Computed values

| crystal | functional | remark | grain boundary energy [J/m2] | GB excess volume per unit area [Å] |
|---|---|---|---|---|
| Ge (diamond cubic) Σ17[001](530) STGB | r2SCAN meta-GGA | not checked against measurements | 0.554 | 0.07 |